{"formula": "pyrochlore La2Hf2O7", "sg": "Fd-3m", "xc": "r²SCAN+rVV10", "modulus of rigidity [GPa]": 96, "Young's modulus [GPa]": 244}
{"formula": "(101̄0) SmMn₆Sn₆ surface", "sg": "P6/mmm", "xc": "RPBE", "surface energy γ [J/m²]": 0.9}
{"formula": "CaSb₂O₆", "sg": "P4₂/mnm", "xc": "HSE06", "ΔH_f [eV atom⁻¹]": -1.8}
{"formula": "W₂Al", "sg": "P4₂/mnm", "xc": "r²SCAN", "ΔH_f [eV atom⁻¹]": -0.1}
{"formula": "sigma-phase Ta₁₁Rh₄", "xc": "r²SCAN", "elongation of the Wulff shape": 1, "equilibrium morphology flatness": 1.03, "dominant facet family's share of the equilibrium crystal shape (ECS) area [%]": 23, "weighted surface energy γ̄ (Wulff shape) [J/m²]": 2.85, "formation energy E_f of 5 nm NPs [eV atom⁻¹]": 0.012, "sphericity of the Wulff shape": 0.98}
{"formula": "Al2SnO4", "sg": "Ama2", "xc": "r²SCAN", "atomic volume [A^3/atom]": 14}
{"formula": "Sr7YAl16Si16O64", "sg": "P-3", "xc": "r²SCAN", "atomic volume [A^3/atom]": 14}
{"formula": "(1 1 1) YAg₈Ga₇O₁₆ surface", "sg": "P1", "xc": "r²SCAN", "remark": "may be polar", "surface energy γ [J/m²]": 0.9}
{"formula": "double perovskite Ba₂ZnMoO₆", "xc": "r²SCAN+U", "ρ [g/cm3]": 6.62, "energy relative to competing phases [meV atom⁻¹]": -7}
{"formula": "(2 1 0) Cd₃BeTe₄ surface", "sg": "P4̄3m", "xc": "r²SCAN+rVV10", "surface energy γ [J/m²]": 0.5}
{"formula": "L12 TiZn3", "sg": "Pm-3m", "xc": "r²SCAN", "ΔH_f [eV atom⁻¹]": -0.2}
{"formula": "Hf₂₀Ag₃ZnSn₁₂", "sg": "P3̄1m", "xc": "r²SCAN", "ρ [g/cm3]": 11.91, "energy relative to competing phases [meV atom⁻¹]": 20, "crystal binding energy relative to isolated atoms [eV atom⁻¹]": 5.31, "total DOS at the Fermi energy [per eV per atom]": 0.58}
{"formula": "SrCa2Ti2O7", "sg": "Cmc21", "case": "(100) surface", "xc": "r²SCAN", "surface energy γ [J/m²]": 1.0}
{"formula": "Pt2B", "sg": "P63/mmc", "case": "(20-21) surface", "xc": "r²SCAN", "workfunction [eV]": 5.3}
{"formula": "Bi₅Fe₂O₁₂", "sg": "C2/m", "case": "ion: Li, by: interstitial, directions: 1", "xc": "a search for hops corrected in HSE06 (with a learned potential, which alone relaxed some or all structures)", "HSE06 diffusion barrier for interstitial lithium along the most favourable path [eV]": 1.664}
{"formula": "NaNi₅As₃", "sg": "Cmcm", "xc": "r²SCAN", "bulk modulus [GPa]": 121}
{"formula": "Pd16B3", "sg": "C2/c", "case": "(100) surface", "xc": "RPBE", "surface energy γ [J/m²]": 1.3}
{"formula": "Ca2Sb", "sg": "I4/mmm", "xc": "r²SCAN+rVV10", "ρ [g/cm3]": 3.58, "energy relative to competing phases [meV atom⁻¹]": -3, "crystal binding energy relative to isolated atoms [eV atom⁻¹]": 3.47, "experiment": "Ca2Sb (I4mm): density = 3.65 g/cm³ (single crystal)"}
{"formula": "Cu₂HgSiTe₃Se", "sg": "Cm", "xc": "the study of doping limits (r²SCAN+rVV10, against HSE06's band edges)", "n-type doping limit below the conduction band minimum [eV]": 0.30, "p-type Fermi-level pinning energy above the valence-band maximum [eV]": -0.16, "larger of the doping-limit offsets E_C − E_lim(n) and E_lim(p) − E_V [eV]": 0.30}
{"formula": "Zr₂Ni₃Si", "sg": "P6₃/mmc", "xc": "PBEsol", "ΔH_f [eV atom⁻¹]": -0.7}
{"formula": "ZnIn₂Te₄", "sg": "I4̄", "xc": "r²SCAN", "atomic volume [A^3/atom]": 34}
{"formula": "LiSrSb", "sg": "Pnma", "xc": "HSE06+D3", "net magnetization [Bohr magnetons per atom]": 0.0}
{"formula": "KLiO", "sg": "I4/mmm", "xc": "HSE06", "calculated smallest direct band-gap energy E_g,dir [eV]": 2.86}
{"formula": "Li6MgGa2", "sg": "P-3m1", "xc": "r²SCAN+rVV10", "bulk modulus [GPa]": 30}
{"formula": "CuCd₂₄Zn₇O₃₂", "sg": "Cm", "xc": "r²SCAN", "remark": "the magnetic order is undecided", "largest atomic magnetic moment [μB]": 0.67, "μ_0M [T]": 0.01, "energy of the lowest non-ferromagnetic order relative to the ferromagnetic state [meV per magnetic atom]": 0.0}
{"formula": "(1 1 0) Sc₄Ni₃Ru surface", "sg": "Im3̄m", "case": "slab: large", "xc": "r²SCAN", "r²SCAN adsorption energy of H₂O [eV]": -0.94, "r²SCAN adsorption energy of NH₃ [eV]": -0.98, "H₂O adsorption energy minus NH₃ adsorption energy with the r2SCAN meta-GGA functional [eV]": 0.038}
{"formula": "ScZr3TaC5", "sg": "R3m", "case": "(10-110) surface, slab: large", "xc": "r²SCAN", "fluorine adsorption energy calculated with the r²SCAN functional [eV]": -1.307}
{"formula": "Ba₇ZnTa₃₂O₈₈", "sg": "P312", "xc": "HSE06", "calculated bandgap energy [eV]": 4.9}
{"formula": "TmPd₆Bi", "sg": "Fm3̄m", "xc": "r²SCAN", "atomic volume [A^3/atom]": 17}
{"formula": "K₂HgSnS₄", "sg": "I4̄2m", "xc": "r²SCAN+rVV10", "net magnetization [Bohr magnetons per atom]": 0.0}
{"formula": "(2 1 0) UIrGe surface", "sg": "Pnma", "xc": "PET-MAD, on structures that it relaxed and DFT didn't", "remark": "on (210), with the saddle 0.21 eV below the gas", "MLIP activation barrier E_a for H₂ dissociation from the gas phase at MLIP-optimized geometries [eV]": 0.00}
{"formula": "(0 1 0) ZnBeSi₂N₄ surface", "sg": "Pc", "xc": "r²SCAN+rVV10", "IP [eV]": 5.8}